Calculations on Hf2Zr2VMoNi2 [I4mm] with BEEF-vdW (remark: doubtful) yield an excess enthalpy over a mechanical mixture of P4mm HfZrMoNi and P4mm HfZrVNi of 0.942 meV atom⁻¹.